Calculated properties

[SOGGA] Zr4Hg (C2/m, no. 12): formation energy = -0.13 eV per atom
[rev-vdW-DF2] BaAt2 (P-3m1): formation energy = -1.75 eV per atom
[r2SCAN+rVV10] Fe3CoNi8 (Cmmm) (remark: doubtful: it includes the strain energy of another functional's geometry): formation energy = -0.13 eV per atom
[r2SCAN+D3(BJ)] C4H9NO2Te (P-1, no. 2): formation energy = -0.37 eV per atom
[MS-B86bl] Ag5Pd5Sn2 (Pmmm) (remark: doubtful: it includes the strain energy of another functional's geometry): formation energy = -0.22 eV per atom
[r2SCAN-L] SrPtSbAs (Cm, no. 8) (remark: doubtful: it includes the strain energy of another functional's geometry): formation energy = -0.77 eV per atom
[WC] NaBaCdSb (P-43m, no. 215) (remark: doubtful: it includes the strain energy of another functional's geometry): formation energy = -0.46 eV per atom
[vdW-DF-cx] Zn6S5Se (P31m, no. 157) (remark: doubtful: it includes the strain energy of another functional's geometry): formation energy = -0.93 eV per atom
[PBEsol] LaAu3Al2 (P6/mmm, no. 191): formation energy = -0.62 eV per atom
[MACE-MPA-0 (machine-learned potential)] CaGa (Pnma, no. 62): formation energy = -0.48 eV per atom
[LDA] CuAl2-type iron digermanide: formation energy = -0.19 eV per atom
[r2SCAN] IrRu8 (I4/mmm, no. 139): formation energy = 0.08 eV per atom
[OFR2] La2NiCu (Amm2, no. 38) (remark: doubtful: it includes the strain energy of another functional's geometry): formation energy = -0.23 eV per atom
[SevenNet-l3i5 (machine-learned potential)] NiRhCu3 (Imm2, no. 44): formation energy = 0.04 eV per atom
[r2SCAN] Zr2HgGa (P4/mmm, no. 123): formation energy = -0.43 eV per atom
[MACE-MPA-0 (machine-learned potential)] W4Cr9 (R-3m, no. 166): formation energy = 0.08 eV per atom
[LDA] Pt2NiAl3 (Ibam): formation energy = -0.63 eV per atom
[HSE06] Ba2CdBi2 (Cmc2_1, no. 36): formation energy = -0.92 eV per atom
[PET-OMat-S (machine-learned potential)] PtTi2Se2Te4 (P-6m2, no. 187) (remark: doubtful: it includes the strain energy of another functional's geometry): formation energy = -0.39 eV per atom
[HSE06] Pb2TiSnO6 (P4/mmm, no. 123) (remark: doubtful: it includes the strain energy of another functional's geometry): formation energy = -1.88 eV per atom
[r2SCAN] Ca4Pd2Au (R-3m, no. 166): formation energy = -0.64 eV per atom
[SevenNet-l3i5 (machine-learned potential)] CoPd3Ni4 (P4/mmm, no. 123): formation energy = 0.02 eV per atom
[r2SCAN] MoPt4Ni4 (I4/mmm, no. 139) (remark: doubtful: it includes the strain energy of another functional's geometry): formation energy = -0.08 eV per atom
[MACE-MPA-0 (machine-learned potential)] Sr2Ca2SiGe (Imma, no. 74): formation energy = -0.49 eV per atom
[MACE-MPA-0 (machine-learned potential)] PdSe (P63/mmc): formation energy = -0.26 eV per atom
[BEEF-vdW] NbRhAuZn (I-4m2, no. 119): formation energy = -0.19 eV per atom
[HSE06] CrCo4Ga3 (P4/mmm, no. 123) (remark: doubtful): formation energy = -0.04 eV per atom
[BEEF-vdW] CuCo7 (P-6m2, no. 187) (remark: doubtful: it includes the strain energy of another functional's geometry): formation energy = 0.06 eV per atom
[MACE-MPA-0 (machine-learned potential)] Ca2NiGe2 (C2/m, no. 12): formation energy = -0.60 eV per atom
[LDA] Hf3PtTe8 (P-3m1, no. 164) (remark: doubtful: it includes the strain energy of another functional's geometry): formation energy = -0.70 eV per atom
[MACE-MPA-0 (machine-learned potential)] Ba2NiAl (R3m, no. 160): formation energy = -0.15 eV per atom
[PBEsol] dicobalt boride (Pnma, no. 62): formation energy = -0.26 eV per atom